Simulation summary

- PdSnTeSe3 (space group P2_1), -2% strain applied along the [010] axis: DFT-HSE06 calculated direct band gap 0.883 eV